Computed values

formula & symmetry & case & theory & remark & E_surf [J m-2] \\
\hline
Ir2NiCu2Al5 & Amm2 & (010) surface, 8.3 Å film & HISS & doubtful: it includes the strain energy of another functional's geometry & 1.58 \\
CdMgS2(100) & Pna21, No. 33 & 10.6 Å thin film & HSE06 & - & 0.47 \\
Ta6Fe7 & R-3m & (10-11) surface, 4.1 Å film & PBEsol & - & 3.37 \\
PbTe3(100) & P4/nmm, No. 129 & 13.4 Å thin film & PBEsol & doubtful: the reference from which the result counts may be unsound & 0.25 \\
AuCoS2(010) & P2/c, No. 13 & 13.2 Å thin film & PBEsol & - & 0.70 \\
AgMgSr6(100) & I4/mmm, No. 139 & 14.3 Å thin film & HSE06 & doubtful: it includes the strain energy of another functional's geometry & 0.37 \\
C5Hf2NbTa2(001) & I4/mmm, No. 139 & 11.2 Å thin film & HSE06 & doubtful: it includes the strain energy of another functional's geometry & 1.79 \\
NiPt3(110) & Pmmm, No. 47 & 4.4 Å thin film & r²SCAN+rVV10 & doubtful: it includes the strain energy of another functional's geometry & 2.11 \\
Mn2O8SnSr2(110) & C2/m, No. 12 & 5.2 Å thin film & HSE06 & - & 0.82 \\
AlCu2InS4(100) & I-42m, No. 121 & 8.1 Å thin film & PBEsol & - & 0.90 \\
AuLa(001) & Pnma, No. 62 & 11.8 Å thin film & PBEsol & - & 1.12 \\
Mg4AgGa5 & P4/mmm & (110) surface, 6.3 Å film & PET-MAD-S 1.6 (machine-learned potential) & - & 0.71 \\